Computed values

## Y4Se2S (space group R-3m)
r²SCAN+rVV10 results
modulus of elasticity in shear: 42.9 GPa
Young's modulus (Y): 108 GPa
Poisson's ratio σ: 0.26
ρ_calc: 5.24 g cm⁻³
K: 75.2 GPa
universal anisotropy index (5G_V/GR + KV/KR − 6): 1.1

## La6As5 (space group C2/m)
r²SCAN+rVV10 results
modulus of elasticity in shear: 34.5 GPa
Young's modulus (Y): 86.3 GPa
Poisson's ratio σ: 0.25
ρ_calc: 5.79 g cm⁻³
K: 57.7 GPa
universal anisotropy index (5G_V/GR + KV/KR − 6): 1.0

## Sc4Cu3Ga (space group R-3m)
r²SCAN results
modulus of elasticity in shear: 43.6 GPa
Young's modulus (Y): 113 GPa
Poisson's ratio σ: 0.30
ρ_calc: 5.25 g cm⁻³
K: 93.6 GPa
universal anisotropy index (5G_V/GR + KV/KR − 6): 0.83

## MgCu4 (space group I4/m)
r²SCAN results
modulus of elasticity in shear: 42.7 GPa
Young's modulus (Y): 114 GPa
Poisson's ratio σ: 0.34
ρ_calc: 7.33 g cm⁻³
K: 119 GPa
universal anisotropy index (5G_V/GR + KV/KR − 6): 3.1

## Y4Zr3O12 (space group P-1)
r²SCAN results
modulus of elasticity in shear: 78.1 GPa
Young's modulus (Y): 203 GPa
Poisson's ratio σ: 0.30
ρ_calc: 5.45 g cm⁻³
K: 170 GPa
universal anisotropy index (5G_V/GR + KV/KR − 6): 0.30

## BaLaSn (space group I4/mmm)
r²SCAN results
modulus of elasticity in shear: 18.8 GPa
Young's modulus (Y): 46.7 GPa
Poisson's ratio σ: 0.24
ρ_calc: 5.41 g cm⁻³
K: 30.3 GPa
universal anisotropy index (5G_V/GR + KV/KR − 6): 0.19

## CaGa2Bi2 (space group R-3m)
r²SCAN+rVV10 results
modulus of elasticity in shear: 25.0 GPa
Young's modulus (Y): 62.9 GPa
Poisson's ratio σ: 0.26
ρ_calc: 6.73 g cm⁻³
K: 43.2 GPa
universal anisotropy index (5G_V/GR + KV/KR − 6): 0.93

## Mg3MnIr2 (space group Fd-3m)
r²SCAN results
modulus of elasticity in shear: 63.6 GPa
Young's modulus (Y): 159 GPa
Poisson's ratio σ: 0.25
ρ_calc: 8.37 g cm⁻³
K: 105 GPa
universal anisotropy index (5G_V/GR + KV/KR − 6): 0.01

## BaCd2 (space group Imma)
r²SCAN results
modulus of elasticity in shear: 7.0 GPa
Young's modulus (Y): 19.4 GPa
Poisson's ratio σ: 0.39
ρ_calc: 6.29 g cm⁻³
K: 29.8 GPa
universal anisotropy index (5G_V/GR + KV/KR − 6): 2.2

## MgMnV2O6 (space group Cm)
r²SCAN+U results
modulus of elasticity in shear: 50.3 GPa
Young's modulus (Y): 134 GPa
Poisson's ratio σ: 0.33
ρ_calc: 3.66 g cm⁻³
K: 127 GPa
universal anisotropy index (5G_V/GR + KV/KR − 6): 0.90

## La5Ir2O12 (space group C2/m)
r²SCAN results
modulus of elasticity in shear: 54.4 GPa
Young's modulus (Y): 145 GPa
Poisson's ratio σ: 0.33
ρ_calc: 7.20 g cm⁻³
K: 139 GPa
universal anisotropy index (5G_V/GR + KV/KR − 6): 0.27

## SrRuSi3 (space group I4mm)
r²SCAN results
modulus of elasticity in shear: 39.1 GPa
Young's modulus (Y): 104 GPa
Poisson's ratio σ: 0.33
ρ_calc: 4.99 g cm⁻³
K: 103 GPa
universal anisotropy index (5G_V/GR + KV/KR − 6): 1.1

## Na3B7O12 (space group P-1)
r²SCAN results
modulus of elasticity in shear: 28.0 GPa
Young's modulus (Y): 68.2 GPa
Poisson's ratio σ: 0.22
ρ_calc: 2.40 g cm⁻³
K: 30.3 GPa
universal anisotropy index (5G_V/GR + KV/KR − 6): 3.5
experimental value: (Na2O)0.30(B2O3)0.70 (alloy, amorphous): density 2.34 g/cm³ (annealed glass, batch composition, Archimedes in kerosene)

## Ba3BiO6 (space group P2_1/c)
r²SCAN results
modulus of elasticity in shear: 27.0 GPa
Young's modulus (Y): 73.1 GPa
Poisson's ratio σ: 0.35
ρ_calc: 6.47 g cm⁻³
K: 81.5 GPa
universal anisotropy index (5G_V/GR + KV/KR − 6): 0.51

## La2Ni3IrSn4 (space group P-4m2)
r²SCAN results
modulus of elasticity in shear: 38.2 GPa
Young's modulus (Y): 102 GPa
Poisson's ratio σ: 0.34
ρ_calc: 8.99 g cm⁻³
K: 107 GPa
universal anisotropy index (5G_V/GR + KV/KR − 6): 0.26

## CsVO3 (caesium metavanadate) (space group Pbcm)
r²SCAN results
modulus of elasticity in shear: 13.2 GPa
Young's modulus (Y): 33.5 GPa
Poisson's ratio σ: 0.27
ρ_calc: 3.96 g cm⁻³
K: 22.2 GPa
universal anisotropy index (5G_V/GR + KV/KR − 6): 1.2
experimental value: bulk modulus 62.9 GPa (single crystal, linear P-V fit, diamond-anvil single-crystal XRD)